Simulation summary

the gas-phase reaction BMe2(NEt2) → BMe2 + NEt2; PBE0-D3(BJ); R(B-N_LG) in the reactant, LG = leaving group 1.403 angstrom; total Wiberg-Mayer bond order to the leaving ligand 1.35; relaxed stretching force constant of the bond being broken 617 N/m; q_Bader(leaving ligand) in the reactant -0.71 e; non-ZPE-corrected dissociation energy to fragments in their unrelaxed geometries 540 kJ mol⁻¹
gas-phase reaction BCl2(NSi2H6) → BCl2 + NSi2H6, NSi2H6: disilylamido; PBE0-D3(BJ); R(B-N_LG) in the reactant, LG = leaving group 1.401 angstrom; total Wiberg-Mayer bond order to the leaving ligand 1.27; relaxed stretching force constant of the bond being broken 593 N/m; q_Bader(leaving ligand) in the reactant -0.71 e; non-ZPE-corrected dissociation energy to fragments in their unrelaxed geometries 588 kJ mol⁻¹